{"compound": "L21 InAg2Sc", "method": "RPBE + Boltzmann transport with electron-phonon scattering", "remark": "the same calculation in r2SCAN missed its lab check", "intrinsic (phonon-limited) resistivity ρ at 295 K [μΩ·cm]": 21.9, "EMFP at 295 K (ρλ product / phonon-limited resistivity) [nm]": 7.08}
{"compound": "amorphous Al2O3 between Mo(110) electrodes with 6.2 more O per nm²", "system": "Mo atom (bonded to 1 O at 2.21 Å, 8 Mo at 2.53 to 3.30 Å and 1 Al at 2.78 Å; 2.0 Å from the defect's centre; in the electrode's outer plane) at an O vacancy (1.2 Å outside the electrode's outer plane) in a stack", "method": "LAK ΔSCF on r2SCAN geometries", "remark": "atoms' shifts narrowly missed their lab check; one small model of the interface; the stack has a lower, rebuilt form", "Fermi-level-referenced Mo 3d5/2 binding energy (calibrated with one measured line) [eV]": 227.97, "Mo 3d core-level shift (CLS) referenced to the mean binding energy within the electrode in the absence of the defect [eV]": -0.14}
{"compound": "a single Al adatom on monolayer 1T-PtSe2", "system": "unreacted with the surface", "method": "rev-vdW-DF2", "remark": "the same calculation in r2SCAN+rVV10 missed its lab check", "adatom adsorption energy vs. free atom, sign chosen so that positive means bound [eV]": 2.04}
{"compound": "β-Ga2O3(010) slab with a fluorinated surface holding 11.6 F per nm²", "system": "reaction Ga(SCH3)* + F* + CH3SH(g) → Ga(SCH3)2* + HF(g) at a top Ga atom (originally bonded to 3 F and 2 O), surface unit cell of 1.37 nm²", "method": "HSE06-D3(BJ)//r2SCAN+rVV10", "remark": "not checked against measurements; a state may be metastable; the surface is metastable, as it has a lower form", "ΔE of ligand uptake [eV]": -0.30}
{"compound": "uncovered (0001) face of ruthenium", "system": "O atom (in C4CrO4; bonded to C, and to Ru of the surface; O-C 1.21 Å, O-surface Ru 2.24 Å) of reacted Cr(CO)6 (split into C4CrO4 (on Ru) and 2 × CO (on Ru)), 0.99 nm⁻² coverage", "method": "RPBE ΔSCF on r2SCAN+rVV10 geometries", "remark": "not checked against measurements; other products may be lower", "ΔBE(O 1s) vs. O bonded to C in Cr(CO)6(g) (adsorbate-free surface work function Φ added) [eV]": -3.48}
{"compound": "orthorhombic zirconium(IV) oxide", "space_group": "Pca2_1", "system": "tungsten atom occupying a zirconium lattice site", "method": "r2SCAN with HSE06 band edges", "remark": "such peaks were too low in GaN", "PL band maximum ħω_max for radiative capture of a VBM hole in charge state +1 [eV]": 2.29}
{"compound": "clean (110) facet of W", "system": "reaction Hf(NMe2)4 → Hf(NMe2)3* + NMe2* (Hf(NMe2)4 = tetrakis(dimethylamido)hafnium) at a full inhibitor layer of butanal (bound by butanal → C4H7O* + ½ H2; 4.0 per nm²), less one molecule per cell,, 1.48 nm² supercell, gas pressure 10 Pa", "method": "transition-state theory on r2SCAN+rVV10", "remark": "not checked against measurements; the product can fall back, so it assumes a further step that takes 1 s; with estimated vibrations", "log10 of the site-normalized net reaction rate in s⁻¹ at 150 °C, with competing channels neglected": -4.4, "log10 of the site-normalized net reaction rate in s⁻¹ at 250 °C, with competing channels neglected": -7.4, "log10 of the site-normalized net reaction rate in s⁻¹ at 350 °C, with competing channels neglected": -9.3}
{"compound": "the gas-phase dissociative ionization e⁻ + RuO2H → Ru(O)H + O⁺ + 2 e⁻", "method": "B2GP-PLYP-D3(BJ)//ωB97X-D3(BJ)", "remark": "not checked against measurements", "thermochemical onset at 0 K [eV]": 19.18}
{"compound": "rock salt AlN with Sc on 37.5% of the cation sites", "system": "stress-free, one quasi-random Al30Sc18N48 cell", "method": "r2SCAN+rVV10", "unit-cell edge length a [angstrom]": 4.233}
{"compound": "polar orthorhombic (Pca21) Hf0.5Zr0.5O2 with Gd on 6.25% of the cation sites, Ce on 3.12% of the cation sites and compensating vacancies on 1.56% of the O sites", "system": "stress-free, one quasi-random Zr15Hf14Gd2CeO63 cell", "method": "hybrid DFT (HSE06)", "remark": "not checked against measurements", "direction-averaged optical permittivity": 4.53}
{"compound": "dried amorphous SiO2, with strained, exposed Si and 1.4 free OH per nm²", "system": "reaction O-H* + SiMe3(NMe2) → O-SiMe3* + HNMe2 (SiMe3(NMe2) = (dimethylamino)trimethylsilane), 1.45 nm² cell, gas at 10 Pa", "method": "transition-state theory on ωB97M-V//r2SCAN+rVV10", "remark": "r2SCAN+rVV10 missed its lab check on sticking probabilities; one patch of a glass that a learned potential made; the slab has a lower form; with estimated vibrations", "log10 of the site-normalized net reaction rate in s⁻¹ at 150 °C, with competing channels neglected": -2.5, "log10 of the site-normalized net reaction rate in s⁻¹ at 250 °C, with competing channels neglected": 0.8, "log10 of the site-normalized net reaction rate in s⁻¹ at 350 °C, with competing channels neglected": 1.8, "log10 of the site-normalized net reaction rate in s⁻¹ at 450 °C, with competing channels neglected": 1.5}
{"compound": "the 180° domain wall on (21-30) in wurtzite Ga0.935Sc0.065N", "system": "an IDB* with a kink every 2½ cells, whose step moves those kinks, one random arrangement of 216 sites", "method": "r2SCAN on r2SCAN+rVV10 geometries", "remark": "not checked against measurements", "domain-wall energy [mJ/m²]": 319}